DFT results

PET-OMAD-S (machine-learned potential) gives trigonal Hg3STe2 (P3m1) a cell volume per atom of 31.5 Å³/atom.

DFT-PBEsol gives cubic Ag3BiO4 (P-43m) a density of electronic states g(E) within roughly 0.2 eV on either side of the Fermi level of 0.728 states/eV per atom.